{"compound": "WMo2Se6", "space_group": "Cm", "method": "HSE", "calculated maximum bandgap in the neighbourhood of the Fermi energy [eV]": 1.289, "calculated highest occupied to lowest unoccupied eigenvalue gap [eV]": 1.289}
{"compound": "Cd2SnO4 (dicadmium stannate)", "space_group": "Fd-3m", "system": "neutral vacant Cd site, simulation box of 28 atoms", "method": "r²SCAN", "net μ_spin per cell [μB]": 2, "highest spin magnetic moment among all atomic sites [μB]": 0.189}
{"compound": "ordered Hf0.5Zr0.5S2", "system": "freestanding sheet", "method": "optB88-vdW", "CBM depth below vacuum [eV]": 5.44}
{"compound": "B4 magnesium selenide", "method": "HSE06+D3(BJ)", "calculated energy gap [eV]": 3.66, "measured": "MgSe (zinc blende, F-43m): band gap = 4.05 eV (300 K)"}